Computed values

| Compound | Case | Theory | Remark | Reaction energy with each species adsorbed separately [eV] |
|---|---|---|---|---|
| the reaction Al(N(CH3)2)2(Me-amd)* → Al(N(CH3)2)2* + Me-amd* on Al-terminated Ni2Al3(10-11) | Me-amd: N,N'-dimethylacetamidinate | RPBE//rev-vdW-DF2 | this method puts whole depositions too far uphill | -0.98 |
| carbon-depositing step CC(O)O* → CO2* + C* on the (100) face of rhodium | - | rev-vdW-DF2 | not checked against measurements | -0.92 |
| the reaction Ir(cod)* + O* → Ir* + cyclo[CH(O)CH2CH2CHCHCH2CH2CH]* on Ir(100) | cod: 1,5-cyclooctadiene | optB88-vdW//rev-vdW-DF2 | this method puts whole depositions too far uphill | 1.11 |
| Ni(CH2CHCH2)2* + H* → Ni(CH2CHCH2)* + CH3CHCH2* on Al-terminated NiAl(100) | - | optB88-vdW//rev-vdW-DF2 | this method puts whole depositions too far uphill | -0.80 |